YIrSn (space group Pnma) / r2SCAN meta-GGA / EFG V_zz (Y) 3.16 ×10²¹ V/m² / Y quadrupolar asymmetry parameter η_Q 0.18 / EFG V_zz (Sn) 13.9 ×10²¹ V/m² / Sn quadrupolar asymmetry parameter η_Q 0.34
Cs4(O2)F3 (space group C2/c) / r2SCAN+rVV10 / EFG V_zz (O) -24.8 ×10²¹ V/m² / O quadrupolar asymmetry parameter η_Q 0.84 / magnitude of the O quadrupole coupling constant 15.3 MHz / maximum oxygen nuclear quadrupole resonance (NQR) frequency 4.16 MHz